Computed values

crystal; theory; remark; result
the gas-phase reaction RuCp2 + NH3 → RuCp(NH2) + CpH; ωB97M(2)//PBE0-D3(BJ); "not checked against measurements; the saddle lies below the separated products; the barrier from the reactants' complex may be much higher"; activation enthalpy at 298 K (one step, from separated reactants) 241.5 kJ/mol
gas-phase reaction Mo(NMe2)4 + H2O → Mo(NMe2)3(OH) + HNMe2; PBE0-D3(BJ); "not checked against measurements; the barrier from the reactants' complex may be much higher"; "activation enthalpy at 298 K (one step, from separated reactants) 8.9 kJ/mol; activation entropy at 298 K and 1 bar (one step, from separated reactants) -157 J/(mol K)"